adsorbate-free Co (0001) facet, surface Co atom (bonded to 9 Co, and to Ga of the adsorbate; level with the adsorbate-free surface's top heavy atom; one of 3 alike) beside reacted GaCl3 (split into ClGa (on Co) and 2 × Cl (on Co)), adsorbate coverage of 1.19 per nm² | r2SCAN ΔSCF on r2SCAN+rVV10 geometries (remark: its lab check passed, but had no case like this; other products may be lower; about the mean of a spin-split line) | cobalt 2p3/2 core-electron binding energy shift (ΔCEBE) from the same level in the substrate -0.07 eV | initial-state term of ΔE_B(Co 2p3/2) relative to the substrate line -0.13 eV | relaxation contribution to the Co 2p3/2 chemical shift with respect to the substrate peak 0.06 eV